Simulation summary

RuAgCu2 (space group P3m1), (11-20) surface, 6.6 Å film
functional: DFT-PBEsol
surface energy: 1.71 J/m²

RuCuZn2 (space group C2/m), neutral O interstitial, 36-atom cell
functional: BEEF-vdW
density of states within about 0.4 eV of the Fermi level: 0.562 states/eV per atom

Sc₄Si₃ (space group I-43d), neutral B interstitial defect (Bᵢ), 28-atom simulation cell
functional: MS0
density of states within about 0.4 eV of the Fermi level: 0.373 states/eV per atom

Sc₄Ga₂O, (100)-cut slab, about 8 Å thick, orientation given in the ordered crystal's axes, with lutetium in place of the outermost scandium
functional: optB88-vdW
computed band gap: 0.00 eV